Computed values

TaS2H in R3m, sheet, 4 ML by TASK (remark: doubtful) => ionization energy 6.58 eV